Er-doped antipolar orthorhombic Pbca Hf$_{0.5}$Zr$_{0.5}$O$_2$ with 6.25% Er on the cation sites and 1.56% charge-compensating O vacancies on the O sites (epitaxial constraint: polar phase (111), biaxial strain 0%, orientation of lowest energy for this phase, 1 SQS, Hf$_{15}$Zr$_{15}$Er$_2$O$_{63}$) was studied in LDA (remark: not checked against measurements), where its shortest edge of the pseudocubic cell equals 4.988 Å, its middle edge of the pseudocubic cell equals 5.045 Å and its longest edge of the pseudocubic cell equals 5.201 Å.

The Nb–vacancy complex ($\mathrm{Nb_{Zr}}$–$\mathrm{v_{O}}$) in monoclinic zirconium oxide (charge +2, spin 1/2, on the O site with 3 Zr at a mean 2.09 Å, about C1 symmetry, nucleus: Zr with 7 O at 2.05 to 2.28 Å, 3.4 Å from the atom with the most spin) was studied in HSE06 (remark: hardly checked against measurements for such a metal; the isotropic part lacks core polarization), where its axial ⁹¹Zr hyperfine coupling b (A∥ = a + 2b) equals -0.90 MHz.

The etch step *In + *OH + HF(g) + H2O(g) → *In-F + H2O(g) + H2O(g) (HF turning OH into H2O, with H2O as the proton's relay) on hydroxylated In$_2$O$_3$(111) (bixbyite) carrying 3.4 bridging OH groups per nm² (supercell cross-section 1.78 nm²) was studied in RPBE//r²SCAN+rVV10 (remark: not checked against measurements; includes a rearrangement after desorption), where its desorption energy of both gaseous products equals 0.70 eV.

The Li–Sn complex ($\mathrm{Li_{Ga}}$–$\mathrm{Sn_{Ga}}$) in beta-gallia [C2/m, #12] (charge 0, spin 1/2, on the Ga site with 6 O at a mean 2.00 Å and the Ga site with 6 O at a mean 2.00 Å, about C1 symmetry, nucleus: O with 2 Ga at 1.90 to 2.05 Å and 1 Li at 2.15 Å, with the most spin) was studied in r²SCAN on HSE06 geometries, where its quadrupole coupling eQVzz/h of ¹⁷O equals -12.1 MHz and its net spin on the atom (in its Voronoi cell) equals 0.787 electrons.

Hf migration by the vacancy mechanism in Al3Sc [Pm-3m] (starting from Hf on Al's site and a vacancy of Al, whose lowest pair has Hf moved to Sc's site) was studied in r²SCAN (remark: not checked against measurements; the host rearranges differently round the pair and the lone vacancy), where its solute-vacancy binding energy (positive if they attract) equals 0.35 eV.

Within PBEsol ΔSCF on r²SCAN+rVV10 geometries, a C atom (bonded to H and 2 C; one of 5 alike) of intact adsorbed PhSH on dehydrated amorphous SiO$_2$ with strained, exposed Si sites and 1.4 free OH/nm² (coverage = 0.69/nm2) (remark: not checked against measurements; one small patch, and a learned potential made the glass; the surface is metastable, as it has a lower form) is found to have a core-level C 1s binding-energy shift (relative to C bonded to H and 2 C in gaseous PhSH, a mean over 5 such atoms) of 0.46 eV.

Within optB86b-vdW on r²SCAN geometries, an interstitial Be atom ($\mathrm{Be_{i}}$) in titanium mononitride [Fm$\bar{3}$m, #225] (remark: not checked against measurements) is found to have a solution energy (against bulk Be) of 3.70 eV.

Interstitial Fe in alpha-Al2O3 [R-3c] (charge +3, 1 unpaired electron, no free-carrier scattering, 1e20 defects/cm³, averaged over directions) was studied in r²SCAN + T-matrix and Boltzmann transport (remark: this method missed its lab check on dopants that give free carriers; the defect's scattering is probably a little low; leaves out scattering by the defect's spin or reorientation), where its lattice thermal conductivity at 300 K (free paths limited by boundaries to 20 nm) equals 10.0 W/(m K), its lattice thermal conductivity at 300 K (free paths limited by boundaries to 100 nm) equals 15.7 W/(m K) and its lattice thermal conductivity at 300 K (free paths limited by boundaries to 1000 nm) equals 23.3 W/(m K).

Within r²SCAN on HSE06 geometries, Y on Al's site next to a vacancy of N in wurtzite AlN [P63mc] (charge -1, spin 1, about Cs symmetry, nucleus: N with 4 Al at 1.88 to 1.91 Å, 4.2 Å from the atom with the most spin, mean of 2 alike) (remark: the ground state is unsure) is found to have a quadrupole coupling eQVzz/h of ¹⁴N of 0.12 MHz and a net spin on the atom (in its Voronoi cell) of 0.033 electrons.

A free-standing 1.1 nm thick (110) film of Os$_2$Al$_3$ [I4/mmm, #139] (5-atomic-layer film with current flowing along [1$\bar{1}$$\bar{1}$] at 300 K) was studied in r²SCAN (remark: not checked against measurements), where its ballistic conductance per width equals 6.84 G₀/nm, its ballistic conductance per cross-sectional area equals 0.483 ×10¹⁵ S/m², its ratio to the bulk's ballistic conductance per area equals 1.61 and its ratio to the bulk's conductivity (at the same constant relaxation time) equals 1.18.

The (100) surface of TiSi [Pnma] (FeB-type structure, axes b < c < a, 19.5 Å slab, with a stepped cut in a cell of 4.99 × 7.26 Å, on one of the slab's two faces, for the Ti atom 1.88 Å below the outermost atom) was studied in r²SCAN (remark: r2SCAN probably overstates the clean faces' magnetism), where its Bader charge equals 1.21 e, its shortest Ti-Si distance equals 2.491 Å and its atomic magnetic moment equals 0.16 μB.

Within ωB97M-V/SMD//B3LYP-D4 with 12 explicit outer waters, the aqueous speciation reaction [RuO(OH)$_4$] + C$_2$H$_4$O$_2$ = [RuO$_2$(C$_2$H$_3$O$_2$)(OH)(H$_2$O)] + H$_2$O (ligand, in any protonation state: acetate) (remark: not checked against measurements, and ωB97M-V/SMD's mean absolute error on binding constants is 2.5 log units; a structure keeps a stray imaginary mode) is found to have a log10 of the equilibrium constant at 25 °C of 3.8 and a standard Gibbs energy of reaction at 25 °C of -21.6 kJ/mol.